Calculated properties

| Formula | Case | Method | Remark | Result |
|---|---|---|---|---|
| formation of cyclo[CH₂CH₂CH₂CH₂CH₂CH₂CHCH]* and H* from cyclo[CH₂CH₂CH₂CH₂CH₂CH₂CH₂CH]* on the Rh(211) facet | - | rev-vdW-DF2 | this method missed its lab check | activation energy (E_a) relative to the adsorbed reactant state 0.03 eV |
| L1_2 Al₃Sc(111)/O/L1_2 Al₃Sc(111) junction with 3.5 O atoms/nm² | bottom-to-top order, close-packed directions parallel, both leads aligned | r2SCAN | this method missed its lab check; an idealized interface | W_sep,min 2.00 J m⁻² |
| lanthanum-doped Al₀.₇₅Sc₀.₂₅N, hexagonal BN-like polymorph with planarity enforced, 16.7% cation-site doping | film constrained in plane to the (0001) net of the wurtzite phase, equibiaxial strain -2%, alloy modeled by one Al₂₈Sc₁₂La₈N₄₈ SQS | LDA | not checked against measurements | relative energy with respect to the wurtzite film 366.9 meV per formula unit |
| single gas-phase pair of neutral O and Pd atoms | zero of energy at infinitely separated atoms, lowest electronic state obtained | scalar-relativistic CCSD(T) | not checked against measurements | interatomic potential at 0.3 Å 2834.1 eV; interatomic potential at 0.35 Å 1932.7 eV; interatomic potential at 0.4 Å 1373.8 eV; interatomic potential at 0.45 Å 1005.1 eV; interatomic potential at 0.5 Å 740.4 eV; interatomic potential at 0.6 Å 398.7 eV |